Calculated properties

Within HSE06 hybrid DFT, Ba2 Ca1 O10 Si2 Sr3 in Cmmm, #65 is found to have a crystal density of 5.03 g/cm^3 and a ΔE vs. competing phases of 40 meV atom⁻¹.
The (010) facet of Na2 Se2 Zn1 in Ibam, #72 was studied in r²SCAN+rVV10, where its specific surface energy equals 0.35 J m⁻².
Within r2SCAN meta-GGA, In1 Mo1 Nb2 in P4/nmm, #129 is found to have a calculated energy band gap of 0.00 eV.
The (0001) facet of As3 Bi1 Ca4 Sr12 Te10 in R3m, #160 was studied in r²SCAN+rVV10, where its specific surface energy equals 0.56 J m⁻².
The (11-2) facet of B9 Ca1 Li1 in C2/m, #12 was studied in r2SCAN meta-GGA, where its ionization potential equals 3.58 eV.
The (112) surface of NbPd2 in I4/mmm was studied in r2SCAN meta-GGA, where its specific surface energy equals 2.10 J m⁻².
copper selenophosphate in I-42m, #121 was studied in HSEsol, where its E_f equals -0.28 eV per atom.
Within r²SCAN+rVV10, Ba3 O7 Sn2 in I4/mmm, #139 is found to have an E_f of -2.64 eV per atom.
Be5 Sb2 Te4 in I-4m2, #119 was studied in r²SCAN+rVV10, where its volume per atom equals 23.3 A^3/atom.
V_Al⁰ in Al1 C3 V2 W2 in P63/mmc, #194 was studied in r2SCAN meta-GGA, where its vacancy-induced Δμ_tot equals 0.00 Bohr magnetons.
Within r²SCAN, of the electrons alone, at long wavelengths, La1 O6 Sr2 Ta1 in Pc, #7 is found to have an optical anisotropy Δn of 0.049 and a RI of 2.006.
The (001) facet of Ge8 Hf7 in P21, #4 (slab: large) was studied in the study of adsorption in HSE06+D4 (starting from r²SCAN's structures), where its energy of adsorption of hydrogen from D4-corrected HSE06 equals -0.57 eV.